Compound, Symmetry, System, Method, Remark, Result, experimental value
Be6CH4Cl12, "I-43m, #217", element: Be, BSE on r2SCAN, -, depth of the Be K edge's first peak under the conduction band by the Bethe-Salpeter equation 3.5 eV; linear dichroism of the Be K edge 0.000 Mb, -
orthorhombic PrScO3, -, -, HSE06, 4f levels left out, calculated band gap 6.09 eV, band gap 4.74 eV
V4C3H, "R-3m, #166", -, time-dependent LDA, -, main peak of electron energy loss by TDDFT 25.7 eV, -
BaCo2Al9, "P6/mmm, #191", -, r²SCAN, -, volume 17.7 Å³ per atom, -